First-principles data

[DFT-HSE06] MgO, In_{Mg}: shortest In–O bond length, q = +1 = 2.14 Å, off-center displacement of In (charge state +1) = 0.00 Å, shortest In–O bond length, q = -1 = 2.35 Å, off-center displacement of In (charge state -1) = 0.00 Å
[ωB97M-V//ωB97X-D3(BJ)] gas-phase dissociation YMe3⁺ → YMe2 + CH3⁺ (remark: not checked against measurements): ΔE of dissociation at 0 K = 4.78 eV
[HSE06 (partly with r²SCAN force constants) + T-matrix and Boltzmann transport] zinc-blende GeSi, C_{Ge}, ordered approximant, 1×10²⁶ neutral defects/m³ (remark: the same calculation in r2SCAN missed its lab check; the real, disordered material conducts heat much less well): mean phonon scattering rate at 0.5 THz due solely to defect-induced IFC changes = 0.0015 ns⁻¹, mean phonon scattering rate at 1 THz due solely to defect-induced IFC changes = 0.028 ns⁻¹, mean phonon scattering rate at 1.5 THz due solely to defect-induced IFC changes = 0.21 ns⁻¹, mean phonon scattering rate at 2 THz due solely to defect-induced IFC changes = 1.2 ns⁻¹, mean phonon scattering rate at 3 THz due solely to defect-induced IFC changes = 22 ns⁻¹, mean phonon scattering rate at 4 THz due solely to defect-induced IFC changes = 74 ns⁻¹
[r²SCAN ΔSCF] a-In–Ga–Zn–O with cation ratio In:Ga:Zn = 1:1:2, Zn atom (neighbours O at 2.01, 2.03 and 2.07 Å; H at 1.65 Å; nearest metal Zn at 2.63 Å; 1.65 Å from the defect) at an O vacancy holding one H (charge -1; as H on metal; the missing O was bonded to 1 In and 2 Zn; nearest metals Zn at 1.9 Å, Zn at 2.3 Å, Zn at 2.9 Å, In at 2.9 Å and Zn at 3.3 Å) (remark: not checked against measurements; a learned potential made the glass; it may ionize in a larger cell; metals trap two of the electrons, and in HSE06 such forms are almost never as stable as charge +1; includes a lasting rearrangement of the glass; without the cell's charged background, about 0.2 eV higher per unit of positive charge): Zn 2p binding energy relative to the average for zinc in the defect-free film = 0.49 eV
[a mean-field microkinetic model on RPBE//rev-vdW-DF2 (worse than guessing on published processes)] thermal ALD of IrAl on Al/Ir-terminated IrAl(110) from Ir(EtCp)(cod), then AlCl3, then H2, doses: 10 Pa for 2 s then 100 Pa for 10 s then 100 Pa for 10 s, with 5 s purges, cod: 1,5-cyclooctadiene (remark: this model missed its lab check; the model has no sink for the precursor's carbon, so any that stays limits growth; no growth of IrAl; that may be false, as this functional puts deposition too far uphill): net GPC (Al, 100 °C) = 0.00 atoms/nm², net GPC (Ir, 100 °C) = 0.00 atoms/nm², net GPC (Al, 200 °C) = 0.00 atoms/nm², net GPC (Ir, 200 °C) = 0.00 atoms/nm², net GPC (Al, 300 °C) = 0.00 atoms/nm², net GPC (Ir, 300 °C) = 0.00 atoms/nm²
[ωB97M-V without VV10//ωB97X-D3(BJ)] gaseous N2F4, name: tetrafluorohydrazine: total dipole moment = 0.22 D, static isotropic electronic polarizability α_iso = 4.35 Å³
[r²SCAN ΔSCF on r²SCAN+rVV10 geometries] clean Ir(111) surface, C atom (bonded to 3 H and N; one of 8 alike) of intact adsorbed Sn(NMe2)4, areal coverage of 0.98 per square nanometer (remark: not checked against measurements; partly dissociated, with a bond stretched by over 18%; at best metastable, as a reacted form is lower): initial-state effect on the C 1s XPS shift from C bound to 3 H and N in the free Sn(NMe2)4 molecule, vacuum-referenced by adding the adsorbate-free surface's work function = 1.24 eV
[r²SCAN+rVV10] magnesium-doped Hf₀.₅Zr₀.₅O₂ in the polar Pca2_1 phase, Mg on 3.12% of cation sites with compensating V_O on 1.56% of O sites, -2% biaxially strained (111) film, disorder represented by a single Zr₁₆Hf₁₅MgO₆₃ SQS, concerted polarization flip, polar and spacer layers exchanging roles: VTS per cation = 33.29 Å³, theoretical energy gap (at the transition state) = 4.3 eV
[transition-state theory on HSE06-D3(BJ)//r²SCAN+rVV10] a-Si₃N₄ with 4.3 NH₂/nm² and 4.3 NH/nm², reaction N-[C3H7Cl2Si]* + HfCl4 → N-HfCl3* + [C3H7Cl2Si]Cl at a full inhibitor layer of trichloro(propyl)silane (bound by Si(nPr)Cl3 + H* → SiC3H7Cl2* + HCl; 2.6 per nm²), less one molecule per cell,, 1.16 nm² periodic slab, gas held at 10 Pa (remark: not checked against measurements; an unconfirmed saddle; its edge-sharing tetrahedra may be unusually reactive; one patch of a glass that a learned potential made; the slab has a lower form; with estimated vibrations): Arrhenius activation energy of the surface reaction starting from the adsorbed state at 250 °C = 1.37 eV, log10 of the rate constant from the adsorbed state in s⁻¹ at 250 °C = -0.1, decadic logarithm of the reverse reaction rate constant, k in s⁻¹, at 250 °C = 1.4, log10 of the reactive sticking coefficient at 250 °C = -12.5
[ωB97M-V//ωB97X-D3(BJ)] gas-phase dissociation MoCl5(OMe2)⁺ → MoCl4(OMe2) + Cl⁺ (remark: not checked against measurements; far from the other functionals): ΔE of dissociation at 0 K = 5.64 eV
[scalar-relativistic r²SCAN] single gas-phase pair of neutral Rh and I atoms, lowest state found, E(AB) − E(A) − E(B) (remark: not checked against measurements): pair interaction energy at an interatomic distance of 1.4 Å = 44.68 eV, pair interaction energy at an interatomic distance of 1.5 Å = 27.60 eV, pair interaction energy at an interatomic distance of 1.6 Å = 16.53 eV, pair interaction energy at an interatomic distance of 1.8 Å = 4.657 eV, pair interaction energy at an interatomic distance of 2 Å = -0.279 eV, pair interaction energy at an interatomic distance of 2.2 Å = -2.213 eV
[r²SCAN + a Boltzmann size-effect model] B1 ZrN, (001)-oriented single crystal, current direction [110], completely diffuse boundary scattering at the surfaces (remark: not checked against measurements; its bulk resistivity comes from a calculation that missed its lab check; the phonons aren't converged): resistivity at 295 K for a film thickness of 5 nm = 19.2 uOhm cm, resistivity at 295 K for a film thickness of 10 nm = 16.7 uOhm cm, resistivity at 295 K for a film thickness of 20 nm = 15.4 uOhm cm
[r²SCAN + Boltzmann transport with a constant relaxation time] monoclinic InPt₂Ca₂ in C2/c, crystal structure from r²SCAN, cell edges b, c, a in order of increasing length (remark: this method missed its lab check on Hall coefficients for a constant mean free path; the mean Hall coefficient's sign depends on the scattering that is assumed): orientation-averaged normal Hall coefficient at 295 K (low field, negative for n-type conduction) = -3.82 ×10⁻¹⁰ m³/C
[rev-vdW-DF2] loss of one H atom from adsorbed CH₃CC to the surface, forming CH₂CC* and H*, on Al-terminated RuAl(100): breaking C-H bond distance at the TS = 1.70 Å, magnitude of the TS imaginary frequency with the slab atoms held fixed = 1165 1/cm, net adsorbate charge at the transition state from Bader analysis = -2.68 e, zero-point energy correction to the forward activation energy = -0.15 eV
[DFT-r2SCAN] 4H-SiC, Bᵢ, most favourable atomic arrangement for each defect charge (remark: not checked against measurements): P_min (q = +2, EF at VBM), lowest principal value of the elastic dipole tensor Pij (P > 0 for expansion) = 3.9 eV, intermediate principal component of the defect elastic dipole in charge state +2, Fermi energy at the valence-band maximum, positive for a defect that expands the host = 3.9 eV, P1 in the +2 charge state for EF = Ev (elastic dipole principal values ordered P1 ≥ P2 ≥ P3, positive for dilatation of the crystal) = 5.4 eV
[DFT-HSE06] orthorhombic Hf0.5Zr0.5O2(100) on amorphous SiO2, Zr atom (bonded to 6 O at 2.03 to 2.29 Å and 1 H at 2.15 Å; bonded to the added H; 1.1 Å into the orthorhombic Hf0.5Zr0.5O2 from the interface) at interstitial H (charge -1; 0.4 Å into the amorphous SiO2 from the interface) in a stack (remark: one small model of the interface; the alloy is an ordered stand-in): ground-state Zr partial charge from intrinsic atomic orbitals = 1.60 e
[rev-vdW-DF2] HfBr4 in C2/c (remark: has imaginary modes): V/N = 33 Å3/atom
[rev-vdW-DF2 on r²SCAN+rVV10 geometries] phosphorus-doped oxide (PSG) with 1 P per 8 Si (Si₃₂P₄O₇₄ cell), reaction Si-O + H2O → Si-OH + H-O of one molecule with one Si-O bond, at a typical Si–O–Si linkage of 137°, breaking bond 1.62 Å, target Si bonded to 4 O, leaving O to 2 Si (remark: barely checked against measurements; the glass is a bond-switching model; probably about 0.2 eV too low, to judge by coupled cluster on molecules): activation barrier ΔE‡ referenced to the molecule's most stable precursor state at the bond = 1.72 eV
[PBEsol ΔSCF on r²SCAN+rVV10 geometries] Ru(0001) slab with an ordered (2×2) overlayer of O adatoms in threefold hcp positions (¼ monolayer), F atom (bonded to Mo; one of 3 alike) of intact adsorbed MoF6, areal coverage of 0.99 per square nanometer (remark: its lab check passed, but had no case like this; partly dissociated, with a bond stretched by over 18%): F 1s core-electron binding energy (CEBE) from EF on a scale anchored to one measured line = 683.36 eV
[ωB97M-V//ωB97X-D3(BJ)] Mn(CO)₅⁺ formation from gas-phase MnI(CO)₅ (e⁻ + MnI(CO)₅ → Mn(CO)₅⁺ + I + 2e⁻) (remark: not checked against measurements; far from the other functionals): thermochemical threshold at 0 K = 9.45 eV
[PBE0-D3(BJ)//ωB97X-D3(BJ)] SO⁺ formation from gas-phase SOBr (e⁻ + SOBr → SO⁺ + Br + 2e⁻) (remark: not checked against measurements): thermochemical threshold at 0 K = 12.44 eV
[DFT-HSE06] N occupying the oxygen site in amorphous 2:2:1 In-Ga-Zn oxide, O site, first coordination shell in the undefected structure: 2 Ga (1.83, 1.99 Å) + 1 In (2.14 Å) (remark: a learned potential made the glass; not checked against measurements, and a related check on crystals missed; a single hole may be bound too weakly; one site in one model): effective two-electron correlation energy (U_eff) = 0.69 eV
[r²SCAN+rVV10] La/Nb-codoped ZrO₂ in the antipolar Pbca phase, 12.5 cation% La and 12.5 cation% Nb, 0 GPa, Zr₂₄La₄Nb₄O₆₄ quasirandom supercell, single configuration: ECN of La = 6.8, mean bond distance of La to its bonded neighbours = 2.375 Å, ECN of Zr = 6.7, mean bond distance of Zr to its bonded neighbours = 2.156 Å, ECN of Nb = 6.4, mean bond distance of Nb to its bonded neighbours = 2.043 Å
[r²SCAN ΔSCF] amorphous In₂O₃ (a-In₂O₃), In atom (with a share of the trapped electrons; neighbours O at 2.14, 2.14, 2.16 and 2.45 Å; nearest metal In at 2.88 Å; 3.1 Å from the defect) at interstitial H (charge -1; as a hydroxyl; nearest metals In at 2.4 Å, In at 2.5 Å, In at 2.6 Å, In at 2.8 Å and In at 3.1 Å) (remark: not checked against measurements; a learned potential made the glass; the structure isn't a minimum in HSE06; metals trap two of the electrons, and in HSE06 such forms are almost never as stable as charge +1; includes a lasting rearrangement of the glass; without the cell's charged background, about 0.2 eV higher per unit of positive charge): In 3d binding energy relative to the average for indium in the defect-free film = 0.04 eV